r²SCAN+rVV10 predicts that orthorhombic Bi$_3$LaS$_6$ [Pmc2$_1$] has a magnetic moment of 0.0 Bohr magnetons per atom.
DFT (r2SCAN) predicts that tetragonal C$_5$Nb$_4$Sc [I4/mmm] has a magnetic moment of 0.0 Bohr magnetons per atom.
DFT (r2SCAN) gives TaPd2 [Immm] a magnetic moment of 0.0 Bohr magnetons per atom.
DFT (PBEsol) gives MgHf2Mo [Fm-3m] a magnetic moment of 0.0 Bohr magnetons per atom.
DFT (r2SCAN) gives SrTl2In2 [I4/mmm] a magnetic moment of 0.0 Bohr magnetons per atom.
DFT (r2SCAN) predicts that H1 Mn3 Pt1 [No. 115] has a magnetic moment of 0.0 Bohr magnetons per atom.
DFT (r2SCAN) gives stibiotantalite (O$_4$SbTa) a magnetic moment of 0.0 Bohr magnetons per atom.
r²SCAN+rVV10 predicts that tetragonal HgNbO$_3$ [I4$_1$/amd] has a magnetic moment of 0.0 Bohr magnetons per atom.
DFT (r2SCAN) predicts that rhombohedral Ca$_3$CoO$_6$Sc [R$\bar{3}$c] has a magnetic moment of 0.0 Bohr magnetons per atom.
r²SCAN+rVV10 gives tetragonal strontium selenogallate [I422] a magnetic moment of 0.0 Bohr magnetons per atom.
DFT (r2SCAN) predicts that Ba2CuAsS [P63/mmc] has a magnetic moment of 0.0 Bohr magnetons per atom.
DFT (r2SCAN) gives hexagonal Al$_4$Mo$_3$O$_{16}$Zn$_4$ [P6$_3$mc] a magnetic moment of 0.0 Bohr magnetons per atom.